Computed values

According to r²SCAN+U shifted to the HSE06 gap, U3F12·H2O (No. 8) has a long-wavelength refractive index of 1.61, an optical dielectric constant of 2.60, a real part of the complex refractive index at 589 nm of 1.63, a birefringence in the long-wavelength limit of 0.003, a birefringence value (Δn) at λ = 589 nm of 0.003 and a Vd of 37. At the r²SCAN level, FrBrF4 (No. 71) shows an average Bader charge of Fr of 0.97 e, an average Bader charge of Br of 1.51 e and an average Bader charge of F of -0.62 e. At the r²SCAN level, Y5As4S (I4/m) shows an average Bader charge of Y of 1.82 e, an average Bader charge of As of -1.89 e and an average Bader charge of S of -1.55 e. According to r²SCAN, the Sc-Pd-In compound ScPd6In (No. 123) has an interband imaginary permittivity ε″ at 3 eV of 14 and an interband imaginary permittivity ε″ at 5 eV of 6.4. At the r²SCAN level, the Fe-Zn compound Fe3Zn10 (No. 42) shows an average Bader volume per Fe atom of 12.3 Å3 and an average Bader volume per Zn atom of 13.9 Å3. According to r²SCAN, MnRhPt2 (P4/mmm) has a N(EF) including spin-orbit coupling of 0.77 per eV per atom and a binding energy per atom relative to free atoms (SOC included) of 5.13 eV per atom. At the r²SCAN level, the Ca-Au-Zn compound CaAu2Zn6 (No. 123) shows a ρ × λ (worst axis) of 14.9 ×10⁻¹⁶ Ω m². At the r²SCAN level, the Ni-Cu-Zn compound Ni12CuZn3 (No. 123) shows a formation energy per atom of -0.06 eV per atom. At the r²SCAN+rVV10 shifted to the HSE06 gap level, C11H16O5 (No. 2) shows a threshold energy for direct absorption of 1 per micrometer of 6.83 eV, a calculated absorption edge offset above Eg of 1.74 eV, a threshold energy for direct absorption of 10 per micrometer of 7.56 eV, a 589 nm absorption coefficient due to k-conserving transitions of 0.00 per μm and a photovoltaic efficiency limit of a 0.5 μm film from direct optical transitions of 0.0 %. According to r²SCAN shifted to the HSE06 gap with spin–orbit coupling, NaPaN2 (R-3m) has a threshold energy for direct absorption of 1 per micrometer of 3.55 eV, a calculated absorption edge offset above Eg of 0.36 eV, a threshold energy for direct absorption of 10 per micrometer of 3.84 eV, a 589 nm absorption coefficient due to k-conserving transitions of 0.00 per μm and a photovoltaic efficiency limit of a 0.5 μm film from direct optical transitions of 1.1 %. According to r²SCAN+rVV10, C12H12CdN12 (No. 2) has a C24 of -1.5 GPa, a C25 of -2.5 GPa, a C26 of -11.9 GPa, a C34 of -1.5 GPa, a C35 of -9.5 GPa and a C36 of -7.4 GPa. At the r²SCAN+rVV10 level, NaNpTeSe (No. 160) shows a formation energy per atom of -1.52 eV per atom.